Relaxed structures from a DFT study of these cases:
- bulk polar (Pca21) ZrO2; stress-free
- bulk AlB2-type TiB2; stress-free
- a shorted capacitor of polar (Pca21) ZrO2 (001) between Ti-ended TiB2(0001) electrodes; 8 cation planes thick, AlB2-type TiB2 strained to fit the film, abrupt single-domain model

They can include metastable forms, forms that only their symmetry keeps from distorting, and reference structures, such as a clean host or a free molecule. Many lattices were held, and may come from another functional. Learned potentials proposed many of the starting structures, and made any amorphous part.

A periodic stack of film and electrode (60 B, 96 O, 40 Ti and 48 Zr atoms), relaxed in r2SCAN+rVV10 with its third lattice vector free:
244
Lattice="5.2694 0 0 0 15.1772 0 -0.1821 3.0625 32.517" pbc="T T T"
Zr 2.466 2.499 0.009
Zr 5.114 5.099 0.002
O 0.759 1.549 0.726
O 3.407 6.047 0.731
O 3.478 0.971 0.772
O 0.851 6.619 0.786
O 3.37 11.065 0.799
O 0.737 11.709 0.79
O 4.067 3.634 1.119
O 1.432 3.962 1.133
O 1.373 9.083 1.068
O 4.01 13.687 1.067
O 4.028 8.625 1.194
O 1.395 14.148 1.186
Zr 0.106 2.609 2.449
Zr 2.744 4.994 2.451
Zr 0.132 7.671 2.484
Zr 2.739 10.04 2.482
Zr 0.107 12.733 2.477
Zr 2.767 15.105 2.477
O 1.887 1.598 3.215
O 4.525 5.998 3.217
O 4.522 0.95 3.26
O 1.892 6.652 3.261
O 4.495 11.065 3.259
O 1.86 11.711 3.259
O 3.787 3.629 3.703
O 1.152 3.969 3.707
O 3.802 8.681 3.746
O 1.164 9.039 3.713
O 3.799 13.739 3.711
O 1.167 14.096 3.743
Zr 2.444 2.616 5.002
Zr 5.079 4.985 5.004
Zr 2.445 7.674 5.03
Zr 5.068 10.046 5.024
Zr 2.435 12.731 5.022
Zr 5.082 15.103 5.026
O 3.316 0.935 5.77
O 0.688 1.604 5.762
O 3.317 5.991 5.757
O 0.673 6.672 5.756
O 3.316 11.053 5.777
O 0.681 11.728 5.773
O 4.029 3.612 6.262
O 1.396 3.986 6.262
O 4.024 8.677 6.292
O 1.389 9.05 6.284
O 4.028 13.731 6.285
O 1.394 14.101 6.295
Zr 0.125 2.623 7.551
Zr 2.762 4.984 7.556
Zr 0.128 7.68 7.562
Zr 2.768 10.038 7.573
Zr 0.131 12.727 7.569
Zr 2.769 15.093 7.562
O 4.52 0.937 8.322
O 1.884 1.595 8.303
O 4.534 5.984 8.28
O 1.889 6.674 8.292
O 4.536 11.041 8.303
O 1.898 11.732 8.31
O 3.814 3.61 8.809
O 1.179 3.982 8.804
O 3.82 8.668 8.836
O 1.186 9.046 8.84
O 3.821 13.733 8.845
O 1.186 14.099 8.846
Zr 2.457 2.605 10.08
Zr 5.088 5.004 10.097
Zr 2.425 7.681 10.117
Zr 5.078 10.02 10.12
Zr 2.446 12.74 10.113
Zr 5.089 15.092 10.111
O 3.287 5.966 10.781
O 3.328 11.055 10.823
O 0.702 1.58 10.863
O 0.691 6.652 10.884
O 0.693 11.72 10.868
O 3.345 16.122 10.902
O 1.39 3.954 11.315
O 4.027 3.606 11.356
O 4.004 8.67 11.375
O 1.368 9.037 11.401
O 4.045 13.738 11.407
O 1.412 14.106 11.406
Zr 0.137 2.621 12.626
Zr 2.749 4.962 12.59
Zr 2.77 10.059 12.628
Zr 0.108 7.716 12.747
Zr 0.174 12.737 12.67
Zr 2.811 15.084 12.676
O 4.472 5.956 13.24
O 1.891 1.59 13.428
O 4.536 11.068 13.42
O 1.936 11.794 13.407
O 1.807 6.576 13.513
O 4.511 16.162 13.534
O 1.231 3.981 13.816
O 3.88 3.645 13.911
O 3.751 8.677 13.878
O 1.255 9.195 13.923
O 3.925 13.716 13.973
O 1.263 14.159 13.978
Zr 5.13 5.162 15.048
Zr 2.513 2.636 15.126
Zr 2.135 7.696 15.224
Zr 4.994 9.91 15.17
Zr 2.438 12.778 15.213
Zr 5.071 15.064 15.272
O 3.557 6.288 16.035
O 1.103 11.398 16.092
O 1.216 3.774 16.224
O 3.744 11.374 16.16
O 1.172 16.434 16.206
O 3.84 16.535 16.237
O 3.564 8.891 16.379
O 3.894 3.889 16.456
O 1.034 6.253 16.522
O 1.163 13.905 16.51
O 3.805 13.891 16.543
O 1.004 8.923 16.639
Zr 4.811 7.501 17.304
Zr -0.074 2.567 17.492
Zr 2.448 4.914 17.543
Zr 2.44 10.332 17.531
Zr 2.511 15.313 17.47
Zr 5.159 12.54 17.577
O 0.722 4.55 18.769
O 3.476 6.269 18.77
O 0.75 10.692 18.764
O 3.394 11.967 18.759
O 3.359 9.07 18.918
O 0.662 7.598 19.01
Ti 1.558 3.065 20.079
Ti 4.294 4.593 20.094
Ti 1.598 12.123 20.121
Ti 1.499 15.164 20.146
Ti 4.167 16.649 20.101
Ti 1.561 6.108 20.173
Ti 4.186 7.612 20.224
Ti 1.551 9.077 20.198
Ti 4.242 10.601 20.154
Ti 4.129 13.6 20.151
B 3.327 3.035 21.637
B 2.431 16.694 21.643
B 5.082 3.032 21.652
B 0.697 4.549 21.712
B 2.452 4.548 21.662
B 3.321 6.063 21.727
B 5.08 6.064 21.708
B 2.436 7.588 21.738
B 5.077 9.105 21.742
B 0.69 10.618 21.738
B 2.444 10.62 21.697
B 3.317 12.125 21.73
B 5.073 12.133 21.696
B 0.668 13.64 21.674
B 2.426 13.648 21.677
B 3.298 15.167 21.667
B 5.053 15.165 21.657
B 0.676 16.695 21.652
B 0.685 7.586 21.781
B 3.318 9.106 21.769
Ti 1.564 3.025 23.278
Ti 4.198 4.537 23.29
Ti 1.567 6.055 23.313
Ti 4.199 7.578 23.326
Ti 1.565 9.108 23.328
Ti 4.197 10.625 23.318
Ti 1.557 12.14 23.306
Ti 4.194 13.656 23.292
Ti 1.553 15.173 23.275
Ti 4.191 16.693 23.271
B 3.319 3.025 24.898
B 5.075 3.026 24.898
B 0.686 4.54 24.908
B 2.442 4.541 24.907
B 3.322 6.058 24.916
B 5.076 6.059 24.917
B 0.687 7.581 24.925
B 2.44 7.58 24.925
B 3.319 9.102 24.932
B 5.075 9.102 24.93
B 0.683 10.62 24.927
B 2.44 10.622 24.923
B 3.316 12.138 24.914
B 5.072 12.139 24.916
B 0.68 13.655 24.896
B 2.435 13.657 24.901
B 3.315 15.174 24.887
B 5.07 15.174 24.892
B 0.682 16.69 24.888
B 2.438 16.69 24.893
Ti 1.564 3.026 26.522
Ti 4.2 4.531 26.521
Ti 1.563 6.052 26.514
Ti 4.198 7.588 26.522
Ti 1.566 9.111 26.536
Ti 4.198 10.62 26.538
Ti 1.557 12.129 26.524
Ti 4.192 13.654 26.504
Ti 1.558 15.178 26.498
Ti 4.193 16.697 26.508
B 5.075 3.025 28.147
B 2.441 4.535 28.143
B 3.324 6.056 28.063
B 5.079 6.055 28.121
B 0.69 7.582 28.07
B 2.445 7.587 28.128
B 3.316 12.135 28.097
B 5.072 12.134 28.148
B 0.675 13.65 28.059
B 2.43 13.652 28.104
B 3.31 15.176 28.057
B 5.063 15.177 28.102
B 0.68 16.688 28.088
B 2.437 16.693 28.141
B 3.32 3.02 28.156
B 0.687 4.534 28.15
B 3.324 9.105 28.165
B 5.078 9.108 28.156
B 0.686 10.623 28.171
B 2.44 10.621 28.163
Ti 1.616 6.102 29.624
Ti 4.254 7.526 29.628
Ti 4.179 13.676 29.623
Ti 1.545 15.154 29.623
Ti 1.509 2.989 29.713
Ti 4.15 4.58 29.679
Ti 1.516 9.063 29.698
Ti 4.146 10.654 29.728
Ti 1.601 12.191 29.693
Ti 4.234 16.642 29.694
O 3.383 6.167 30.908
O 0.752 7.444 30.923
O 0.688 13.673 30.861
O 3.328 15.153 30.863
O 3.373 12.193 31.06
O 0.733 16.651 31.054
Zr 2.339 10.724 32.439
Zr 4.978 18.161 32.43
Zr 4.859 13.136 32.505
Zr 2.236 15.764 32.494
